Formula, Symmetry, System, Functional, Remark, Result
Pb6SSe2Te3, P1, "neutral Pb vacancy (next to 4 Se and 2 Te), 24-atom cell", DFT (PBEsol), -, mean outward displacement of first-shell atoms from the defect site -0.004 Å; maximum change in position of a host atom 0.279 Å
Mo4S4SeTe3, "Cm, No. 8", "neutral antisite Te on the S sublattice (site 2 of 4), 24-atom supercell", r²SCAN+D3(BJ), doubtful: the result may have an error that comes from the set-up or the analysis, mean outward displacement of first-shell atoms from the defect site 0.080 Å
MgPd7Te2, "I4/mmm, No. 139", "neutral Pd vacancy (8-fold site), 30-atom supercell", r2SCAN meta-GGA, -, mean outward displacement of first-shell atoms from the defect site -0.028 Å; maximum change in position of a host atom 0.072 Å
Pd12AuIn3, P4/mmm, "neutral Pd vacancy (site 3 of 5), 32-atom cell", r2SCAN meta-GGA, -, mean outward displacement of first-shell atoms from the defect site -0.036 Å; maximum change in position of a host atom 0.064 Å
HfAuAl, "F-43m, No. 216", "neutral antisite Hf on the Al sublattice, 48-atom supercell", r2SCAN meta-GGA, -, mean outward displacement of first-shell atoms from the defect site 0.045 Å; maximum change in position of a host atom 0.053 Å
InGa7TeSe7, P1, "neutral Ga vacancy (site 3 of 7), 32-atom cell", rev-vdW-DF2, -, mean outward displacement of first-shell atoms from the defect site -0.235 Å; maximum change in position of a host atom 1.427 Å
Mo3S3Br, "R-3, No. 148", "neutral S vacancy, 28-atom supercell", r2SCAN meta-GGA, -, mean outward displacement of first-shell atoms from the defect site 0.041 Å; maximum change in position of a host atom 0.104 Å
In5AlAs2Sb4, "Pmm2, No. 25", "neutral antisite In on the Sb sublattice (site 4 of 4), 24-atom supercell", DFT (PBEsol), -, mean outward displacement of first-shell atoms from the defect site -0.006 Å; maximum change in position of a host atom 0.111 Å
TaNb5As2P4, "P1, No. 1", "neutral P vacancy (site 3 of 4), 48-atom supercell", r2SCAN meta-GGA, -, mean outward displacement of first-shell atoms from the defect site 0.042 Å; maximum change in position of a host atom 0.087 Å
Cd2AlBiO6, "R3, No. 146", "neutral Bi vacancy, 40-atom supercell", r2SCAN meta-GGA, -, mean outward displacement of first-shell atoms from the defect site 0.188 Å; maximum change in position of a host atom 0.322 Å
Sc8SiAs3Te4, "R-3m, No. 166", "neutral antisite Si on the Te sublattice (site 2 of 2), 32-atom supercell", r2SCAN meta-GGA, -, mean outward displacement of first-shell atoms from the defect site -0.213 Å; maximum change in position of a host atom 0.237 Å
Ba3Fe2BiO9, "P-3m1, No. 164", "neutral Fe vacancy, 30-atom supercell", r2SCAN meta-GGA, -, mean outward displacement of first-shell atoms from the defect site 0.214 Å; maximum change in position of a host atom 0.299 Å
InCoF6, "R-3, No. 148", "neutral antisite In on the Co sublattice, 32-atom supercell", r2SCAN meta-GGA, -, mean outward displacement of first-shell atoms from the defect site 0.142 Å; maximum change in position of a host atom 0.191 Å
TaIrSi, Pnma, "neutral Ta vacancy, 24-atom cell", r2SCAN meta-GGA, doubtful: the result may have an error that comes from the set-up or the analysis, mean outward displacement of first-shell atoms from the defect site -0.017 Å
Cu2NiSiO5, "C2/m, No. 12", "neutral antisite Ni on the Cu sublattice (4-fold site), 36-atom supercell", r2SCAN meta-GGA, -, mean outward displacement of first-shell atoms from the defect site -0.063 Å; maximum change in position of a host atom 0.088 Å
BaPbHf2O6, "Amm2, No. 38", "neutral O vacancy (4-fold site), 40-atom supercell", r2SCAN meta-GGA, doubtful: a label or description may not fit the structure that was computed, mean outward displacement of first-shell atoms from the defect site 0.125 Å
YMn2Ge2, "I4/mmm, No. 139", "neutral Ge vacancy, 25-atom supercell", r2SCAN meta-GGA, -, mean outward displacement of first-shell atoms from the defect site -0.118 Å; maximum change in position of a host atom 0.291 Å
TiHf2NbO8, Pmm2, "neutral O vacancy (site 5 of 8), 24-atom cell", r2SCAN meta-GGA, -, mean outward displacement of first-shell atoms from the defect site 0.020 Å; maximum change in position of a host atom 0.131 Å
ordered WS0.25Te1.75, "Pm, No. 6", "neutral W vacancy (site 3 of 4), 24-atom supercell", r²SCAN+rVV10, -, mean outward displacement of first-shell atoms from the defect site 0.018 Å; maximum change in position of a host atom 0.536 Å
ScInAlN3, "P2/m, No. 10", "neutral In vacancy (site 2 of 2), 48-atom supercell", r2SCAN meta-GGA, -, mean outward displacement of first-shell atoms from the defect site 0.082 Å; maximum change in position of a host atom 0.136 Å
CsTe2O6, Fd-3m, "neutral Cs vacancy, 36-atom cell", r2SCAN meta-GGA, -, mean outward displacement of first-shell atoms from the defect site 0.012 Å; maximum change in position of a host atom 0.129 Å
sodium calcium pyrophosphate, "P-1, No. 2", "neutral Na vacancy (4-fold site), 48-atom supercell", DFT (PBEsol), -, mean outward displacement of first-shell atoms from the defect site 0.153 Å; maximum change in position of a host atom 0.201 Å
NaLiY2F8, "Cmcm, No. 63", "neutral F vacancy (next to 2 Y), 24-atom supercell", HSE06 hybrid DFT, -, mean outward displacement of first-shell atoms from the defect site -0.010 Å; maximum change in position of a host atom 0.140 Å
Sr2Au3Sn4Ge, P-4m2, "neutral Ge-on-Au antisite (5-fold site), 30-atom cell", DFT (PBEsol), -, mean outward displacement of first-shell atoms from the defect site 0.046 Å; maximum change in position of a host atom 0.105 Å
Ti3SiO8, "Pm, No. 6", "neutral antisite Si on the Ti sublattice (site 1 of 3), 24-atom supercell", r2SCAN meta-GGA, -, mean outward displacement of first-shell atoms from the defect site -0.144 Å; maximum change in position of a host atom 0.488 Å
Ti3Ir2NiInAl2, "Amm2, No. 38", "neutral Ti vacancy (site 2 of 2), 27-atom supercell", r2SCAN meta-GGA, -, mean outward displacement of first-shell atoms from the defect site -0.043 Å; maximum change in position of a host atom 0.225 Å
Mn4SnO8, C2/m, "neutral O vacancy (site 1 of 3), 26-atom cell", r2SCAN meta-GGA, not the ground state, mean outward displacement of first-shell atoms from the defect site -0.087 Å; maximum change in position of a host atom 0.291 Å
Ga6Al2P3As5, Pm, "neutral As-on-Al antisite (site 2 of 2), 32-atom cell", r2SCAN meta-GGA, -, mean outward displacement of first-shell atoms from the defect site 0.137 Å; maximum change in position of a host atom 0.248 Å
TaVPt6, "P4/mmm, No. 123", "neutral antisite Pt on the Ta sublattice, 32-atom supercell", r2SCAN meta-GGA, -, mean outward displacement of first-shell atoms from the defect site 0.059 Å; maximum change in position of a host atom 0.067 Å
AgCuIn2Sn2S8, "Imm2, No. 44", "neutral S vacancy (next to 1 Cu, 2 In and 1 Sn), 28-atom supercell", DFT (PBEsol), -, mean outward displacement of first-shell atoms from the defect site 0.243 Å; maximum change in position of a host atom 0.798 Å
PdNi3Au3In3, "P3m1, No. 156", "neutral Ni vacancy (next to 5 Au, 3 In and 3 Ni), 30-atom supercell", r2SCAN meta-GGA, -, mean outward displacement of first-shell atoms from the defect site -0.035 Å; maximum change in position of a host atom 0.172 Å
Ti6PtSn2, "P-62m, No. 189", "neutral Sn vacancy, 27-atom supercell", r2SCAN meta-GGA, -, mean outward displacement of first-shell atoms from the defect site -0.114 Å; maximum change in position of a host atom 0.196 Å